| Formula | Symmetry | Functional | Remark | Result |
|---|---|---|---|---|
| orthorhombic Zr2CrIr | Cmmm | DFT (PBEsol) | doubtful: it relaxed to a cell whose proportions differ from the given one's by over 8% | density of electronic states g(E) within roughly 0.4 eV on either side of the Fermi level 0.849 states/eV per atom; spin polarization near the Fermi level -35.37 %; largest normal-mode wavenumber at the simulation cell's Brillouin-zone center 236.0 cm⁻¹; maximum spin magnetic moment on a single atom 1.108 Bohr magnetons |
| rhombohedral TaIrRuAl | R3m | HSE06 hybrid DFT | - | density of electronic states g(E) within roughly 0.4 eV on either side of the Fermi level 0.730 states/eV per atom |